Calculated properties

Calculations on HfRhPdZn [I-4m2] with r2SCAN yield a density of states within about 0.2 eV of the Fermi level of 0.294 states/eV per atom and a mean Fermi velocity of 6.881 10⁵ m/s.
With SCAN, we obtain for Mg2IrCuO6 [R3] a density of states within about 0.2 eV of the Fermi level of 0.638 states/eV per atom.
Calculations on AuGaSeTe [R3m] with TASK yield a density of states within about 0.2 eV of the Fermi level of 0.597 states/eV per atom.
Calculations on WNi7 [Fm-3m] (+1.6% uniaxial strain along [111]) with PBEsol yield a density of states within about 0.2 eV of the Fermi level of 1.149 states/eV per atom, an energy relative to the unstrained cell of 3.184 meV/atom and a uniaxial stress, positive in tension of 5.703 GPa.
With PBEsol, we obtain for Mn6NiBi2 [P-62m] (remark: not the ground state) a density of states within about 0.2 eV of the Fermi level of 0.952 states/eV per atom, a spin polarisation near the Fermi level of -40.23 %, a shear modulus (Hill average) of 23.42 GPa, a Young's modulus (Hill average) of 62.90 GPa, an elastic constant C11 of 105.6 GPa and an elastic constant C12 of 69.20 GPa.
Calculations on ReFeGe [P6_3/mmc] (keeping the MnFeGe lattice) with r2SCAN yield a density of states within about 0.2 eV of the Fermi level of 0.798 states/eV per atom, a spin polarisation near the Fermi level of -45.43 % and a largest spin moment on one atom of 2.329 μB.
With SOGGA, we obtain for MgCd3Se3Te [Pmm2] ((001) in-plane biaxial strain of -1%) a density of states within about 0.2 eV of the Fermi level of 0.191 states/eV per atom, an energy relative to the unstrained cell of 1.830 meV/atom and a mean in-plane stress, positive in tension of -1.178 GPa.
With mBEEF, we obtain for ordered ScAs0.5Sb0.5 [R-3m] ((10-10) in-plane biaxial strain of -0.75%) a density of states within about 0.2 eV of the Fermi level of 0.153 states/eV per atom and a mean Fermi velocity of 6.730 10⁵ m/s.
Calculations on YPt2Sn2 [I4/mmm] with SCAN yield a density of states within about 0.2 eV of the Fermi level of 0.475 states/eV per atom.
Calculations on MnAu2Ag6 [P-1] (+1% axial strain in the [100] direction) with v2-sregTM yield a density of states within about 0.2 eV of the Fermi level of 0.334 states/eV per atom, a spin polarisation near the Fermi level of -17.84 % and a largest spin moment on one atom of 4.036 μB.
With BEEF-vdW, we obtain for BaIrGa2 [Cmmm] a density of states within about 0.2 eV of the Fermi level of 0.654 states/eV per atom.
Calculations on CaTlSn4 [Immm] with r2SCAN yield a density of states within about 0.2 eV of the Fermi level of 0.451 states/eV per atom.